First-principles data

crystal & space group & case & method & remark & result \\
\hline
orthorhombic HfFe2PbO6 & No. 38 & H_O (next to 1 Fe and 1 Hf), doped with 5.56% hydrogen & HLE16 & not the ground state & total spin magnetic moment of the cell 29 Bohr magnetons; maximum atom-resolved spin moment 3.920 Bohr magnetons \\
monoclinic CaB2N3H13 & No. 14 & C_N (site 3 of 3), site fraction 1/12 & r2SCAN+D4 & - & total spin magnetic moment of the cell 1 Bohr magnetons; maximum atom-resolved spin moment 0.458 Bohr magnetons \\
monoclinic AlSCl & No. 11 & H_i×, calculated in a cell of 48 atoms & rVV10 & - & total spin magnetic moment of the cell 1 Bohr magnetons; maximum atom-resolved spin moment 0.250 Bohr magnetons \\
dreyerite (VBiO4) & - & Hf_V, doped with 25% hafnium & PBE0 & doubtful & total spin magnetic moment of the cell 0.250 Bohr magnetons; maximum atom-resolved spin moment 0.029 Bohr magnetons \\
trigonal Ga2In2S3Te & No. 156 & Vac_In× (site 1 of 2), calculated in a cell of 32 atoms & r2SCAN+D4 & doubtful & total spin magnetic moment of the cell 1 Bohr magnetons \\
monoclinic Sn2Zn3MgO8 & No. 12 & Vac_Sn×, calculated in a cell of 28 atoms & r2SCAN+D3(BJ)-ATM & - & total spin magnetic moment of the cell 4 Bohr magnetons; maximum atom-resolved spin moment 0.796 Bohr magnetons \\
rhombohedral Si7CGe6 & No. 146 & F_i×, calculated in a cell of 28 atoms & PBEsol & doubtful & total spin magnetic moment of the cell 0.002 Bohr magnetons; maximum atom-resolved spin moment 0.000 Bohr magnetons \\
monoclinic ZrBaAs2O8 & No. 12 & Sn_As, site fraction 1/8 & LDA & - & total spin magnetic moment of the cell 1 Bohr magnetons; maximum atom-resolved spin moment 0.690 Bohr magnetons \\